DFT results

Formula & Space group & System & Functional & Remark & Result \\
\hline
GaAlAs$_{2}$ & Cm & Cm order & GFN1-xTB (tight binding) & - & volume 22.8 Å³ per atom \\
hexagonal close-packed Re & - & - & PET-OMAD-S (machine-learned potential) & without LO-TO splitting & highest zone-center phonon 147 cm⁻¹ \\